Simulation summary

compound	space group	theory	result
MgPtAuZn	F$\bar{4}$3m, no. 216	r2SCAN	mean Bader effective charge Q$_B$ of Mg 1.64 e; mean Bader effective charge Q$_B$ of Pt -1.27 e; mean Bader effective charge Q$_B$ of Au -0.94 e; mean Bader effective charge Q$_B$ of Zn 0.57 e
CaYPt$_2$Ga$_4$	Amm2, no. 38	r2SCAN	average volume of calcium atoms by Bader partitioning 12.9 Å3; average volume of yttrium atoms by Bader partitioning 15.4 Å3; average volume of platinum atoms by Bader partitioning 25.3 Å3; average volume of gallium atoms by Bader partitioning 17.4 Å3
Zn$_3$Ni$_4$Sb$_2$O$_{12}$	C2/c, no. 15	HSE06	computed electronic band gap 2.10 eV
Ba2LaMnSe5	Cmc21	r2SCAN+rVV10 shifted to the HSE06 gap	RI (long-wavelength limit) 3.05; electronic contribution to the dielectric constant 9.28; index of refraction at 589 nm 2.02; Δn (long-wavelength limit) 0.142; optical birefringence at 589 nm 0.449; direct absorption onset at α = 1 μm⁻¹ 0.77 eV
RuBe$_2$	P6$_3$/mmc, no. 194	r2SCAN	partial DOS of Ru 4d states at E$_F$ per eV and Ru atom 1.50
MoMn$_2$GeN	P4/mmm, no. 123	r2SCAN	Drude plasma frequency 4.18 eV; rms Fermi velocity ⟨v_F²⟩^(1/2) 3.89 ×10⁵ m/s; electrical resistivity times electron MFP 11.8 ×10⁻¹⁶ Ω m²; smallest principal plasma frequency 4.10 eV; ω$_p$,max 4.32 eV; resistivity–mean free path product along the best axis 11.2 ×10⁻¹⁶ Ω m²
CsAgI$_2$	I4/mcm, no. 140	r2SCAN+rVV10	effective mass of electrons 0.34 m_0
C12H8Br2N4Ni	Fdd2	r2SCAN+rVV10	mean Bader effective charge Q$_B$ of Ni 1.06 e; mean Bader effective charge Q$_B$ of C 0.36 e; mean Bader effective charge Q$_B$ of N -1.29 e; mean Bader effective charge Q$_B$ of H 0.12 e; mean Bader effective charge Q$_B$ of Br -0.57 e
ScHfFe$_2$	P4/mmm, no. 123	r2SCAN	density of states at the Fermi level with spin-orbit coupling 0.78 per eV per atom; E$_{coh}$ (SOC) 4.81 eV per atom
Mg8Zn2Al	Immm	r2SCAN	compression modulus 47 GPa
Ba$_2$V$_3$O$_8$(OH)	P2$_1$/m, no. 11	r2SCAN+U	effective mass of electrons 14.00 m_0
Rb$_5$InPb$_8$	R$\bar{3}$m, no. 166	r2SCAN	compression modulus 15 GPa
Sc$_6$PdP$_2$S$_3$	C2/m, no. 12	r2SCAN	reflectivity for light of wavelength 450 nm 33 %; reflectivity for light of wavelength 550 nm 31 %; reflectivity for light of wavelength 633 nm 33 %; reflectivity for light of wavelength 650 nm 35 %
SiCl$_2$	Pnma, no. 62	r2SCAN+rVV10	bandgap pressure coefficient α$_P$ -106 meV/GPa; computed change in band gap per unit volumetric strain 1.10 eV; computed logarithmic volume derivative of the minimum direct bandgap 0.73 eV; bulk modulus B 10.3 GPa
YMnCoC$_2$	I$\bar{4}$m2, no. 119	r2SCAN	mean imaginary part of the interband dielectric function from 800 to 2500 nm 34
HfPt8Cu2	C2/m	r2SCAN	density of states at the Fermi level with spin-orbit coupling 0.68 per eV per atom; E$_{coh}$ (SOC) 5.44 eV per atom
HfNiPdSn	F$\bar{4}$3m, no. 216	r2SCAN	free-carrier plasma energy without interband screening 4.15 eV; position of the lowest plasmon resonance 14.27 eV; opaque-surface solar absorptance α$_{sol}$ 51 %; VLT (10 nm film) 30 %; mean imaginary part of the interband dielectric function from 800 to 2500 nm 20
NaCdPO$_4$	Pnma, no. 62	r2SCAN	VB1–VB2 splitting 0.00 eV
LiTaMo2O6	R3	r2SCAN+U	maximum spin moment within an atomic sphere 1.75 μ_B
SbAsSe$_3$	Pnma, no. 62	r2SCAN+rVV10	compression modulus 32 GPa
Zr2Cu5Zn5	Pmmm	r2SCAN	C11 255 GPa; C12 74.7 GPa; C13 80.6 GPa; C22 229 GPa; C23 95.1 GPa; C33 231 GPa
C$_7$H$_3$O$_2$N$_2$Cl	P$\bar{1}$, no. 2	r2SCAN+rVV10 shifted to the HSE06 gap	direct absorption onset at α = 1 μm⁻¹ 3.78 eV; computed onset energy in excess of the band gap E$_g$ 0.05 eV; direct absorption onset at α = 10 μm⁻¹ 4.24 eV; coefficient of direct absorption for 589 nm light 0.00 per μm; ideal PCE at 0.5 μm absorber thickness (direct transitions only) 0.3 %
CaAgVO$_4$	Pnma, no. 62	r2SCAN shifted to the HSE06 gap	direct absorption onset at α = 1 μm⁻¹ 3.98 eV; computed onset energy in excess of the band gap E$_g$ 0.24 eV; direct absorption onset at α = 10 μm⁻¹ 4.18 eV; coefficient of direct absorption for 589 nm light 0.00 per μm; ideal PCE at 0.5 μm absorber thickness (direct transitions only) 0.0 %
HfV$_2$Ga$_4$	I4/mmm, no. 139	r2SCAN	C11 248 GPa; C12 113 GPa; C13 53.6 GPa; C33 236 GPa; C44 86.1 GPa; C66 145 GPa